Formula & Space group & System & Method & Unpaired electrons (charge -1) \\
\hline
half-Heusler ScAuSn & F$\bar{4}$3m & $\mathrm{V_{Sn}}$ & r²SCAN with HSE06 band edges & 3 \\